Calculated properties

PBEsol run on MnFe2Al3 (Cmmm) finished: DOS near EF (about ±0.2 eV) = 0.887 states/eV per atom, degree of spin polarisation around EF = -67.81 %, highest spin moment of any atom = 2.211 μ_B
PBEsol+SOC run on trigonal RuCoNi (P3m1) finished: DOS near EF (about ±0.2 eV) = 1.244 states/eV per atom, highest spin moment of any atom = 1.725 μ_B, largest magnitude of the atomic orbital moment μL = 0.084 μ_B